At the GGA-PBE level, OsPAs (Pmn2_1, no. 31) (under 8 GPa pressure) shows a d_max from Os to its first coordination shell of 2.502 Å and a volume change of -3.877 %.